Calculated properties

crystal & symmetry & theory & calculated min. direct gap [eV] \\
\hline
Cd1 Se1 Te1 Zn1 & P3m1, No. 156 & PBE0 & 1.194 \\